Calculated properties

| compound | symmetry | case | measured | functional | calculated band gap E$_g$ [eV] |
|---|---|---|---|---|---|
| NiAs-type PtSn | P6$_3$/mmc, No. 194 | -2.4% biaxial strain in the (0001) plane | unstrained PtSn (B8_1, P63/mmc): band gap 0 eV (a metal, no gap) | DFT-PBEsol | 0.00 |
| TiCuAl | F$\bar{4}$3m, No. 216 | - | - | DFT (LDA) | 0.00 |